{"compound": "single quintuple layer of Al2SeTe2 in the α-In2Se3 type with Se-Al-Te-Al-Te atomic sheets from the bottom", "system": "the polar form is the one with its fourfold metal below, in a form that is polar, but stacked as AbBaC, on its own relaxed lattice", "method": "r2SCAN+rVV10", "remark": "not checked against measurements", "energy relative to the polar form [meV per 5-atom cell]": -9.51}